Simulation summary

Within r²SCAN on r²SCAN+rVV10 geometries, a polar o-phase (Pca21) HfO2 (100) film with 6 layers of metal ions and vacuum on both sides (polar axis c, 1×2 cell, bare, doped with 2 N for O and 1 O vacancy per 51 Å² cell, dopants in the second cation layer) (remark: the same calculation in r2SCAN+rVV10 missed its lab check; the doped film is only metastable with the dopants in the middle) is found to have an E_seg relative to the film center (negative favors segregation) of -0.262 eV per N.

a polar o-phase (Pca21) ZrO2 (001) film with 6 layers of metal ions and vacuum on both sides (polar axis c, 1×2 cell, with 2 × (OH⁻ added on the positive face and H⁺ added on the negative face), doped with 2 N for O and 1 O vacancy per 53 Å² cell, dopants in the outermost cation layer at the polarization's negative face) was studied in LDA on r²SCAN+rVV10 geometries (remark: the same calculation in r2SCAN+rVV10 missed its lab check; the doped film is only metastable with the dopants in the middle), where its E_seg relative to the film center (negative favors segregation) equals -1.058 eV per N.